First-principles data

TeCl₄F₂ in I4/m was studied in r2SCAN+D4, where its formation energy equals -1.1 eV per atom.
Au₂Cd in Immm (wavelength: 633, thickness: 10) was studied in PBEsol, where its yellowness b* equals 12, its chroma C* equals 12, its share of sunlight that a flat surface absorbs equals 19 %, its transmittance of daylight through a film 10 nm thick equals 43 %, its width of the hyperbolic range of photon energy equals 0.00 eV and its contrast of the reflectance between polarisations at 633 nm equals 3 points.
Within PBEsol, TiBCl in P3̄m1 (wavelength: 633, thickness: 10) is found to have a least plasma energy over polarisations of 0.27 eV, a reflectance at 633 nm of 30 %, a plasmonic quality −ε1/ε2 at 633 nm of 0.00, a lightness L* of 65, a redness a* of -3 and a yellowness b* of 5.
Within HSE06, SrCaS2 in R-3m is found to have a computed least direct gap of 4.11 eV, a density of 3.15 g/cm³ and an energy above competing phases of 12 meV/atom.
Within r2SCAN+rVV10, PbAl2S4 in I-4 is found to have a formation energy of -1.1 eV per atom.
SbB3O6 in C2 was studied in at 0 K, r2SCAN, where its largest clamped Pockels coefficient r equals 6.38 pm/V, its largest clamped n³r equals 38.3 pm/V and its clamped n³r over the permittivity along the field in the best direction equals 3.77 pm/V.
LaBeO(BO₃) in P2₁/c was studied in HSE06, where its computed least direct gap equals 6.75 eV.
pyrite iron disulfide was studied in HSE06, where its computed band gap equals 2.2 eV.
Mg3Al6Pb2C5 in P-3m1 (wavelength: 633, thickness: 10) was studied in r2SCAN+rVV10, where its yellowness b* equals -6, its chroma C* equals 13, its share of sunlight that a flat surface absorbs equals 47 %, its share of daylight that a film 10 nm thick passes equals 39 % and its width of the hyperbolic range of photon energy equals 0.67 eV.
PdIn₂Te₃ in P3̄m1 was studied in r2SCAN, where its density equals 7.41 g/cm³, its cohesive energy equals 2.97 eV/atom and its states at Fermi level equals 0.562 per eV per atom.
Cs2GaIBr6 in C2/c was studied in HSE06, where its computed band gap equals 3.6 eV.
T′-samarium cuprate in I4/mmm was studied in r2SCAN, where its density equals 7.75 g/cm³ and its energy above competing phases equals -17 meV/atom.
SrHgSbH in P3m1 was studied in HSE06, where its computed band gap equals 0.8 eV.
Ba₂YbPt₂ in P3̄m1 was studied in r2SCAN, where its computed band gap equals 0.0 eV.
Rb2LiInI6 in Fm-3m was studied in r2SCAN+rVV10, where its formation energy equals -1.2 eV per atom.
Within PBEsol, SrRhHgH in P6̄m2 is found to have a resistivity at 300 K of a square wire 8 nm wide of 14.6 μΩ cm.